Calculated properties

## heavily doped β-Ga2O3 (C2/m) in which Ta occupies 1.67% of the Ga positions (N_Ta = 6.3×10²⁰ cm⁻³), periodic array of neutral dopants, site beside 6 O, at the undoped r2SCAN lattice, no spin-orbit coupling
r²SCAN results
remark: the same calculation in HSE06 missed its lab check
m_opt,a of the pristine host under rigid-band electron doping to the same carrier concentration: 0.398 m₀
rigid-band optical effective mass of the undoped host along the b axis at the same electron density: 0.391 m₀
optical mass for E ⊥ ab in the rigid-band model of the undoped crystal at matched electron density: 0.382 m₀

## C2/m β-Ga2O3 with 4.17% Sn-for-Ga substitution (1.6×10²¹ dopants per cm³), periodic array of neutral dopants, site beside 6 O, at the undoped r2SCAN lattice, site symmetry m, no spin-orbit coupling
HSE06 on r²SCAN geometries results
remark: this method missed its lab check
m_opt,a of the pristine host under rigid-band electron doping to the same carrier concentration: 0.482 m₀
rigid-band optical effective mass of the undoped host along the b axis at the same electron density: 0.460 m₀
optical mass for E ⊥ ab in the rigid-band model of the undoped crystal at matched electron density: 0.457 m₀